Compound  Symmetry  Case  Method  Remark  Result
BiSbSeTe2  No. 10  -  DFT (LDA)  doubtful: the gap is so narrow that the bands may be crossed or inverted  calculated bandgap 0.06 eV
TiMoCu  No. 129  -  DFT-PBEsol  -  ρλ figure of merit for basal-plane transport 9.861 10⁻¹⁶ Ω m²; product of resistivity and electron mean free path along the c direction 15.13 10⁻¹⁶ Ω m²; ν_VRH 0.302; polycrystalline longitudinal sound velocity 6.113 km s⁻¹; transverse elastic wave velocity in the polycrystal 3.257 km s⁻¹; Debye temperature from elastic constants 447.5 K
SrCuZnGa2  No. 119  -  DFT-r2SCAN  -  average DOS within approximately ±0.2 eV of the Fermi level 0.421 states/eV per atom; orientationally averaged unscreened plasma frequency 5.868 eV; basal-plane Drude plasma energy ħω_p 5.688 eV; free-carrier plasma energy in the c direction 6.212 eV; direction-averaged resistivity scaling figure of merit (ρ_0λ) 11.71 10⁻¹⁶ Ω m²; ρλ figure of merit for basal-plane transport 11.49 10⁻¹⁶ Ω m²
ZnAlAsS  No. 160  (0001) plane strained biaxially by -1.2%  LC-ωPBE  -  calculated bandgap 6.99 eV
RbHgInBr6  No. 149  -  PBEsol+D3(BJ)  doubtful  m_h* (harmonic average over directions) 3.898 m₀
CuAlSTe  No. 24  -  DFT-r2SCAN  without LO-TO splitting  highest Γ-point phonon frequency 389 cm^-1
Cs2Ge2O3  No. 166  -  DFT-PBEsol  -  volume per atom 23.2 Å³/atom
Mn2As  No. 129  +3% [100] uniaxial strain  DFT-HSE06  -  magnetic moment 2.95 Bohr magnetons per atom
In6P2AsSb3  No. 156  -  MS1  -  volume per atom 30.9 Å³/atom
InGeSb2  No. 166  -  DFT (LDA)  doubtful: it includes the strain energy of another functional's geometry  formation energy from the elements 0.06 eV atom⁻¹
CoNiGeSi  Pmn21  -  DFT-r2SCAN  -  volume per atom 12.4 Å³/atom
Sr2TiSnO6  No. 87  -  DFT-HSE06  -  calculated bandgap 4.79 eV